crystal; space group; system; experiment; functional; magnetization M [μB per atom]
KLaRu2O6; I-42m; -1.5% biaxial strain in the (001) plane; -; PBEsol; 0.30
hexagonal Co3Zn2O8; P6_3mc; under biaxial strain of -0.5% in the (0001) plane; -; PBEsol; 0.23
hexagonal CoRhAs; P-62m; -; -; PBEsol; 0.37
orthorhombic V2Al4O9; Pbam; -; -; PBE+U; 0.00
orthorhombic MnFePtPd5; Pmmm; -; -; LAK; 1.18
cubic SrVO3; Pm-3m; constrained to the SrMoO3 lattice; -; PBE; 0.09
bcc Co; -; -; saturation moment per atom 1.41 μB (bcc); LDA; 1.63
PbVO3; P4mm; +0.75% biaxial strain in the (001) plane; -; PBEsol; 0.00